[LAK on r²SCAN geometries] amorphous InGaZnO4 of low density (5.53 g/cm³), O atom (bonded to 3 In at 2.08 to 2.13 Å), defect-free, quenched sample 8 (remark: such values missed their lab check; a learned potential made the glass): quadrupole coupling C_Q of ¹⁷O = 3.55 MHz